Calculated properties

compound	case	functional	remark	permeation activation energy EP (maximum along the most favorable pathway through the glass, measured from the free gas) [eV]	migration barrier from the lowest-energy site to the highest saddle point on the most favorable path through the glass [eV]	zero-point energy correction to the permeation barrier [eV]
a-SnO₂	one Kr atom, at one cell's bottleneck, in a ring of 5 Sn and 5 O atoms, centred 1.64 Å from the nearest atom of the undisturbed glass, closest contact Kr to O 2.59 Å	r2SCAN+rVV10	not checked against measurements; a learned potential made the glass; bonds of the glass change	4.69	3.13	0.03